| Compound | System | Theory | Remark | Result |
|---|---|---|---|---|
| clean Ta-terminated θ-TaN(0001) | etch step CH3Cl(g) → CH3 (on 3 Ta) + Cl (on 3 Ta) (CH3Cl breaking its C-Cl bond), 0.89 nm² cell | r2SCAN+rVV10 | its electronic state is in doubt; the surface is metastable, as it has a lower form | ZPVE correction to the activation barrier from the adsorbed state -0.05 eV; ZPE correction to the transition-state energy (vs. separated reactants) -0.05 eV; zero-point energy correction to the pre-reaction adsorption energy -0.01 eV; reaction ZPE change, ΔZPE_rxn (product minus separated reactants) -0.07 eV |
| hydroxylated (101) surface of α-cristobalite SiO2, 4.9 OH nm⁻², all single silanols | reaction O-H* + O-ZrCl3* → (O)2ZrCl2* + HCl (later ligand exchange; following O-H* + ZrCl4 → O-ZrCl3* + HCl; the grafted Zr is bonded to one O and one OH of the surface), 1.63 nm² cell | r2SCAN+rVV10 | - | zero-point correction to the activation barrier -0.15 eV; ZPE contribution to the reaction energy, taken to the separated products -0.16 eV |
| (0001) face of beta-Si3N4 carrying 6.0 NH2 and 6.0 NH groups per square nanometer | etch step (*N)SiF3 + COF2(g) → *N(COF) + SiF4(g) (COF2 breaking the last Si-N back bond; once the site has reacted with 2 HF; the site also has a dative bond), 1.50 nm² cell | r2SCAN+rVV10 | other bonds change too; the reference surface relaxed to a lower form; the saddle covers only a later part of the step | change in zero-point energy from the adsorbed reactant to the transition state -0.04 eV; zero-point energy correction to the TS energy with respect to the isolated reactants -0.01 eV |
| GaN(10-10) surface without adsorbates | reaction AsH3(g) → AsH2* + H* (dissociative adsorption; AsH2 goes to the Ga atom and H to the N atom) at two top atoms that face each other across a trough (bare Ga and bare N), 1.32 nm² cell | r2SCAN+rVV10 | - | difference in zero-point energy between the transition state and the adsorbed state -0.07 eV; ZPE correction to the transition state energy, referenced to the separated reactants 0.00 eV; ΔZPE_ads before reaction 0.07 eV; difference in zero-point energy between the product and the separated reactants (product minus reactants) 0.13 eV |
| pristine Nb(110) surface | reaction W(CO)6 → W(CO)5* + CO* (dissociative adsorption), 1.23 nm² cell | r2SCAN+rVV10 | the saddle covers only a later part of the step; the saddle may be that of another motion | difference in zero-point energy between the transition state and the adsorbed state -0.08 eV; ZPE correction to the transition state energy, referenced to the separated reactants -0.17 eV |
| otherwise hydrogen-covered (0001) face of 4H-SiC with bilayer steps | reaction GeH4(g) → GeH3* + H* (dissociative adsorption) at two neighbouring atoms of a step's edge (bare C and bare C), 2.62 nm² cell | r2SCAN+rVV10 | its electronic state is in doubt; the saddle covers only part of the step | difference in zero-point energy between the transition state and the adsorbed state -0.07 eV; ZPE correction to the transition state energy, referenced to the separated reactants -0.05 eV |
| bare rutile TiO2(110) | ligand transfer O* + Hacnac → O-H* + acnac* (acnac = 4-iminopent-2-en-2-olate), which hands acnac to a top Ti atom (originally bonded to 5 O), 1.15 nm² cell | r2SCAN+rVV10 | sensitive to the slab's thickness | ZPVE correction to the activation barrier from the adsorbed state -0.14 eV; ZPE correction to the transition-state energy (vs. separated reactants) -0.10 eV; zero-point energy correction to the pre-reaction adsorption energy 0.04 eV; reaction ZPE change, ΔZPE_rxn (product minus separated reactants) 0.00 eV |
| bare NiO(100) surface | ligand transfer O* + SF4 → O-SF3* + F*, which hands F to a top Ni atom (originally bonded to 5 O), 1.38 nm² cell | r2SCAN+rVV10 | - | ZPVE correction to the activation barrier from the adsorbed state 0.00 eV; ZPE correction to the transition-state energy (vs. separated reactants) 0.01 eV; zero-point energy correction to the pre-reaction adsorption energy 0.01 eV; reaction ZPE change, ΔZPE_rxn (product minus separated reactants) 0.02 eV |